DFT results

- monoclinic Ni2AgK3F9 in C2/m: r2SCAN+U mean Bader atomic volume of potassium 18.4 Å³, mean Bader atomic volume of silver 14.5 Å³, mean Bader atomic volume of nickel 8.4 Å³, mean Bader atomic volume of fluorine 13.7 Å³
- tetragonal Ga4Au4Mg5 in I4/m: DFT-r2SCAN mean Bader atomic volume of magnesium 6.9 Å³, mean Bader atomic volume of gold 34.7 Å³, mean Bader atomic volume of gallium 17.1 Å³
- Ag4MgF6 in P4/mnc: DFT-r2SCAN mean Bader atomic volume of silver 17.9 Å³, mean Bader atomic volume of magnesium 4.2 Å³, mean Bader atomic volume of fluorine 12.8 Å³
- BaAg3Te3 in P63/m: r2SCAN+rVV10 mean Bader atomic volume of silver 21.7 Å³, mean Bader atomic volume of barium 27.2 Å³, mean Bader atomic volume of tellurium 39.3 Å³
- monoclinic CuFe3P4O16 in Pm: r2SCAN+U mean Bader atomic volume of copper 9.7 Å³, mean Bader atomic volume of iron 8.0 Å³, mean Bader atomic volume of phosphorus 2.8 Å³, mean Bader atomic volume of oxygen 14.7 Å³
- trigonal IrSHSe in P3m1: r2SCAN+rVV10 mean Bader atomic volume of iridium 17.3 Å³, mean Bader atomic volume of hydrogen 5.6 Å³, mean Bader atomic volume of selenium 24.8 Å³, mean Bader atomic volume of sulfur 18.0 Å³
- tetragonal SnZn3Pd4La2 in P-4m2: DFT-r2SCAN mean Bader atomic volume of lanthanum 22.6 Å³, mean Bader atomic volume of palladium 22.4 Å³, mean Bader atomic volume of zinc 15.2 Å³, mean Bader atomic volume of tin 22.0 Å³
- triclinic PdSeICl in P-1: r2SCAN+rVV10 mean Bader atomic volume of palladium 18.1 Å³, mean Bader atomic volume of selenium 22.7 Å³, mean Bader atomic volume of iodine 39.7 Å³, mean Bader atomic volume of chlorine 26.3 Å³